DFT results

According to r2SCAN molecular dynamics, the recoil ejection of HfS4 from the surface of reconstructed clean m-HfO2(001) surface, subsequently with S substituted for O at 8.5 nm⁻² (HfS4 (bridging ligands included) given a 17.59 eV kick normal to and out of the surface, 2 Hf-O and 7 S-Hf bonds to the surface, Hf lying 1.38 Å below the top atom, 1.06 nm² lateral cell, 0 K, one MD run, desorbing fragment = kicked atoms with retained ligands, minus any fragments that broke loose) has a kinetic energy of the departing fragment along the normal (at 173.79 fs) of 1.85 eV, a kinetic energy of the departing fragment along the normal (at 194.79 fs) of 1.59 eV, a kinetic energy of the departing fragment along the normal (at 242.64 fs) of 1.21 eV and a kinetic energy of the departing fragment along the normal (at 296.81 fs) of 0.97 eV.